Calculated properties

Q: What does DFT (r2SCAN) give for Pd3Ag2 (P4/mmm) (+1% biaxial strain parallel to (001))?
A: The ε⊥ (normal to the (001) plane) is -1.472 %.

Q: What does DFT-PBEsol give for UFe2Ge2 (I4/mmm)?
A: The atomic volume is 15 Å³/atom.

Q: What does DFT (r2SCAN) give for MgTaCu4 (F-43m) (+1.5% biaxial strain in (001), no Poisson relaxation)?
A: The mean NN distance is 2.585 Å, the shortest Ta–X distance (X in the first shell) is 2.861 Å and the maximum distance from Ta to its first-shell neighbors is 3.009 Å.

Task: estimate the vdW-DF2 result for V3Mo2Cr4 (P-3m1).
Answer: electronic DOS in a window of about ±0.2 eV centered on the Fermi energy 0.603 states/eV per atom